Simulation summary

Crystal, Symmetry, Functional, Volume [Å³ per atom]
SnTeH2, R-3m, optB88-vdW, 17.1